Compound & Case & Method & Remark & Result \\
\hline
HfSiO$_4$ in non-crystalline form & reaction Si-O + HBr → Si-Br + H-O of one molecule with one Si-O bond, at one 1.62 Å bond picked as typical, with the attacked Si bonded to 4 O, and the leaving O to 2 Si at an angle of 138° to the bond & r2SCAN+rVV10 & barely checked against measurements; a learned potential made the glass; probably about 0.2 eV too low, to judge by coupled cluster on molecules; the search is unsure in glasses with a metal & transition-state energy (relative to the free gas and the empty glass) 2.05 eV; activation barrier (from the molecule's lowest state beside the bond) 1.87 eV \\
amorphous Si4O5N2 & reaction Si-N + HBr → Si-Br + H-N of one molecule with one Si-N bond, lowest found in a search over such bonds & PBE0-D3(BJ) on r2SCAN+rVV10 geometries & barely checked against measurements; a learned potential made the glass; probably about 0.2 eV too low, to judge by coupled cluster on molecules; the attacked bond doesn't fully break & transition-state energy (relative to the free gas and the empty glass) -0.27 eV \\
Al$_2$SiO$_5$ in non-crystalline form & reaction Al-O + HCl → Al-Cl + H-O of one molecule with one Al-O bond, at one 1.81 Å bond picked as typical, with the attacked Al bonded to 4 O, and the leaving O to 1 Si and 2 Al at angles of 112° and 122° to the bond & rev-vdW-DF2 on r2SCAN+rVV10 geometries & barely checked against measurements; a learned potential made the glass; other bonds change too; probably about 0.2 eV too low, to judge by coupled cluster on molecules; the search is unsure in glasses with a metal & transition-state energy (relative to the free gas and the empty glass) 1.90 eV \\
densified vitreous SiO$_2$ & reaction Si-O + H2 → Si-H + H-O of one molecule with one Si-O bond, at one 1.65 Å bond picked for a low product, with the attacked Si bonded to 4 O, and the leaving O to 2 Si at an angle of 124° to the bond & r2SCAN+rVV10 & barely checked against measurements; the glass is a bond-switching model; probably about 0.2 eV too low, to judge by coupled cluster on molecules & transition-state energy (relative to the free gas and the empty glass) 2.15 eV; activation barrier (from the molecule's lowest state beside the bond) 1.97 eV \\
hydrogenated amorphous silicon carbide (SiC:H) with 42% H (modelled as Si40C44H60) & reaction Si-CH3 + H2S → Si-SH + CH4 of one molecule with one Si-CH3 bond, lowest found in a search over such bonds & r2SCAN+rVV10 & barely checked against measurements; the glass is a bond-switching model; probably about 0.2 eV too low, to judge by coupled cluster on molecules & transition-state energy (relative to the free gas and the empty glass) 1.86 eV \\
amorphous Si$_2$N$_2$O terminated with 1.7 NH$_2$, 3.4 OH and 3.4 NH groups per nm² & etch step (*N)(*O)2Si(NH2) + HCl(g) → (*N)(*O)2SiCl + NH3(g) (HCl replacing NH2), at the Si that starts bonded to O at 1.63, O at 1.64, N at 1.71 and N at 1.72 Å, whose 1.71 Å bond breaks, 1.18 nm² cell & RPBE//r2SCAN+rVV10 & r2SCAN+rVV10 missed its lab check on barriers; a higher saddle may lie on the way; its edge-sharing tetrahedra may be unusually reactive; one patch of a glass that a learned potential made; one site of one small amorphous model; the saddle covers only a later part of the step; the surface is metastable, as it has a lower form & transition-state energy (relative to the separated reactants) 0.40 eV \\
Ta$_2$O$_5$ in non-crystalline form & reaction Ta-O + HBr → Ta-Br + H-O of one molecule with one Ta-O bond, lowest found in a search over such bonds & PBE0-D3(BJ) on r2SCAN+rVV10 geometries & barely checked against measurements; a learned potential made the glass; probably about 0.2 eV too low, to judge by coupled cluster on molecules; the search is unsure in glasses with a metal; the molecule may have easier ways to react; the attacked bond doesn't fully break & transition-state energy (relative to the free gas and the empty glass) 0.62 eV \\
β-Si3N4(10-10) with 4.5 NH2 and 4.5 NH per nm² & etch step (*N)3Si(NH2) + HCl(g) → (*N)3SiCl + NH3(g) (HCl replacing NH2), 1.32 nm² cell & RPBE//r2SCAN+rVV10 & r2SCAN+rVV10 missed its lab check on barriers; a higher saddle may lie on the way; a lower path may exist; the saddle covers only a later part of the step & transition-state energy (relative to the separated reactants) 0.44 eV \\
PSG with a 1:8 P:Si atomic ratio (modeled as Si$_{32}$P$_4$O$_{74}$) & reaction P=O + H2 → P(H)-OH of one molecule with one P=O bond, mean over 3 typical bonds & PBE0-D3(BJ) on r2SCAN+rVV10 geometries & barely checked against measurements; the glass is a bond-switching model; probably about 0.2 eV too low, to judge by coupled cluster on molecules & transition-state energy (relative to the free gas and the empty glass) 2.16 eV; activation barrier (from the molecule's lowest state beside the bond) 2.30 eV \\
a-SiOₓ (x = 1.75, Si$_{40}$O$_{70}$ model) & reaction Si-Si + NH3 → Si-NH2 + H-Si of one molecule with one Si-Si bond, at one 2.31 Å bond picked as typical, with the attacked Si bonded to 3 O and 1 Si, and the leaving Si to 3 O and 1 Si at angles of 104°, 112° and 113° to the bond & r2SCAN on r2SCAN+rVV10 geometries & barely checked against measurements; the glass is a bond-switching model; other bonds change too; probably about 0.2 eV too low, to judge by coupled cluster on molecules & transition-state energy (relative to the free gas and the empty glass) 3.56 eV \\
hydrogenated amorphous silicon, with 10% H (modelled as H12Si108) & reaction Si-Si + HBr → Si-Br + H-Si of one molecule with one Si-Si bond, at one 2.43 Å bond picked for a low transition state, with the attacked Si bonded to 4 Si, and the leaving Si to 4 Si at angles of 94°, 104° and 126° to the bond & r2SCAN+rVV10 & barely checked against measurements; a learned potential made the glass; some cells of the glass have a lower form; probably about 0.2 eV too low, to judge by coupled cluster on molecules & transition-state energy (relative to the free gas and the empty glass) -0.06 eV \\
ZnSnO$_3$ in non-crystalline form & reaction Sn-O + H2O → Sn-OH + H-O of one molecule with one Sn-O bond, at one 2.02 Å bond picked for a low transition state, with the attacked Sn bonded to 5 O, and the leaving O to 1 Zn and 2 Sn at angles of 117° and 141° to the bond & PBE0-D3(BJ) on r2SCAN+rVV10 geometries & barely checked against measurements; a learned potential made the glass; other bonds change too; probably about 0.2 eV too low, to judge by coupled cluster on molecules; the search is unsure in glasses with a metal; the energy may include a settling of the glass & transition-state energy (relative to the free gas and the empty glass) 0.27 eV \\
hydroxylated monoclinic HfO$_2$($\bar{1}$11) with 2.3 terminal and 2.3 bridging OH/nm² & reaction Cr(CO)6 → Cr(CO)5* + CO (neutral ligand's displacement), 1.31 nm² cell & RPBE//r2SCAN+rVV10 & not checked against measurements; the barrier may be largely the molecule's release from another site & transition-state energy (relative to the separated reactants) 2.06 eV; reverse barrier (from the adsorbed products) 0.72 eV \\
a-SiOCN (11 at.% H, Si$_{40}$O$_{40}$N$_{18}$C$_{10}$H$_{14}$ supercell) & reaction Si-N + H2S → Si-SH + H-N of one molecule with one Si-N bond, at one 1.74 Å bond picked as typical, with the attacked Si bonded to 2 O and 2 N, and the leaving N to 3 Si at angles of 107° and 124° to the bond & rev-vdW-DF2 on r2SCAN+rVV10 geometries & barely checked against measurements; the glass is a bond-switching model; probably about 0.2 eV too low, to judge by coupled cluster on molecules & transition-state energy (relative to the free gas and the empty glass) 2.11 eV; activation barrier (from the molecule's lowest state beside the bond) 2.72 eV \\
amorphous SiO$_2$ (OH/Si = 1/6, modeled as Si$_{36}$O$_{75}$H$_6$) & reaction Si-OH + CH3OH → Si-OCH3 + H2O of one molecule with one Si-OH bond, at one 1.61 Å bond picked as typical, with the attacked Si bonded to 4 O, and the leaving O to 1 H and 1 Si at an angle of 123° to the bond & r2SCAN on r2SCAN+rVV10 geometries & barely checked against measurements; the glass is a bond-switching model; probably about 0.2 eV too low, to judge by coupled cluster on molecules & transition-state energy (relative to the free gas and the empty glass) 1.37 eV \\
organosilicate glass (SiCOH) with 25% of its bridges as Si-CH$_2$-Si (Si$_{32}$C$_{16}$O$_{48}$H$_{32}$ model) & reaction Si-C + H2S → Si-SH + H-C of one molecule with one Si-C bond, lowest found in a search over such bonds & rev-vdW-DF2 on r2SCAN+rVV10 geometries & barely checked against measurements; the glass is a bond-switching model; probably about 0.2 eV too low, to judge by coupled cluster on molecules & transition-state energy (relative to the free gas and the empty glass) 1.74 eV \\